r2SCAN predicts that an O atom (bonded to 3 In and 1 Zn at 1.98 to 2.25 Å) in amorphous In-Ga-Zn oxide (In:Ga:Zn = 2:1:3) (defect-free, quenched sample 1) (remark: such values missed their lab check; a learned potential made the glass) has a nuclear quadrupole coupling constant C_Q of ¹⁷O of 3.10 MHz and an EFG asymmetry parameter η of 0.14. rev-vdW-DF2 gives the dissociation of adsorbed CH2OH into adsorbed CH2 and OH on Ni/Si-terminated NiSi(010) (lattice parameters b < a < c) (remark: this method missed its lab check) an ETS − EIS, with the adsorbed reactant as initial state of 0.48 eV.